When Ir(111), with a quarter layer of O in fcc hollows (2×2) (cell area 1.02 nm²) is calculated with r2SCAN+rVV10, the WF is 5.76 eV.
When Mn at the Σ5 (001) twist grain boundary in fcc Cu (one solute atom per 0.64 nm²) is calculated with DFT-r2SCAN (remark: only its sign was checked against measurements), the free-surface minus interface segregation energy per solute atom (Rice-Wang, negative = embrittling), with the most stable site on either fracture surface is 0.07 eV and the W_sep(segregated) − W_sep(clean), solute at the lowest-energy site on either fracture surface is 0.02 J m-2.
When the Σ9 (111)/(-1-15)[1-10] asymmetric tilt grain boundary in rock-salt TaC is calculated with RPBE (remark: not checked against measurements), the work of separation into two free surfaces is 3.40 J m-2.
When the reaction Cu(hfac)(vtms)* → Cu(vtms)* + hfac* on Al-terminated θ-CuAl2(001) precovered with 21.9 Cu per nm² (1.83 nm² cell, hfac: hexafluoroacetylacetonate, vtms: vinyltrimethylsilane, SiC5H12) is calculated with harmonic transition-state theory on rev-vdW-DF2 (remark: this method missed its lab check on clean surfaces' barriers; the saddle has no imaginary mode on a rigid slab; the surface itself rearranges; counts from the reactant's rearranged layer; the layer is metastable; may be too fast, as any rise to the separated fragments isn't counted), the log10 γ at 300 °C, γ = reaction probability per gas-surface collision is 0.0.
When an extra Mo atom in phosphosilicate glass with one P to eight Si (charge 0, mean over cells) is calculated with r2SCAN+rVV10 on r2SCAN geometries (remark: not checked against measurements; the glass is a bond-switching model; a lower path may be missing; an electronic state is unsure; a saddle is unconfirmed), the energy barrier to migrate 10 Å from the most stable site is 3.89 eV.
When low-density amorphous InGaZnO₄ (5.53 g/cm³) with one O atom replaced by F is calculated with HISS (remark: a learned potential made the glass; not checked against measurements), the standard deviation over sites of the reaction energy for filling the O vacancy from ½F₂ (charge 0 when empty, +1 when filled, Fermi level at the CBM) is 0.34 eV and the standard deviation over sites of the reaction energy for filling the O vacancy from ½F₂ (charge +2 when empty, +1 when filled, Fermi level at the CBM) is 0.48 eV.
We ran HSE06 on r2SCAN geometries on an In atom (bonded to 5 O; 2.61 Å from the defect) at interstitial H (charge -1; as a hydroxyl; nearest metals Zn at 2.3 Å, In at 2.6 Å, In at 2.8 Å, Zn at 2.9 Å and In at 2.9 Å) in amorphous oxide with a metal composition of In:Ga:Zn = 5:1:6 (remark: such values missed their lab check, which had only other elements; a learned potential made the glass; it may ionize in a larger cell; metals trap two of the electrons, and in HSE06 such forms are almost never as stable as charge +1) and found that its QCC C_Q for In-115 is 232 MHz.
When a Bi atom occupying a Ga lattice site in wurtzite GaN in P6₃mc, #186 (neutral defects, 1 × 10²⁰ cm⁻³, directionally averaged) is calculated with PBEsol (partly with r2SCAN force constants) + T-matrix and Boltzmann transport (remark: the same calculation in r2SCAN missed its lab check), the lattice thermal conductivity κL at 300 K for a boundary mean free path of 20 nm is 15.7 W m⁻¹ K⁻¹, the lattice thermal conductivity κL at 300 K for a boundary mean free path of 100 nm is 32.5 W m⁻¹ K⁻¹ and the lattice thermal conductivity κL at 300 K for a boundary mean free path of 1000 nm is 50.9 W m⁻¹ K⁻¹.